Computed values

Formula	Space group	Case	Method	Result
NaZr3O6	Cm	-	PBEsol	formation energy -3.10 eV atom⁻¹
BiHf5N4	C2/m	-	PBEsol	mean atomic volume 15.7 Å3/atom
Ga2SnI6	R3	-	SevenNet-0+D3(BJ) (machine-learned potential)	elastic stiffness coefficient c44 4.89 GPa; ν (Hill average) 0.327
In4AlN4Sb	R3m	+2% biaxial strain in the (0001) plane	PBEsol	mean atomic volume 17.6 Å3/atom